First-principles data

* rock-salt AgBr (Fm-3m): HSEsol lattice constant a 5.711 Å [experimental value: a = 5.77 Å (fcc)]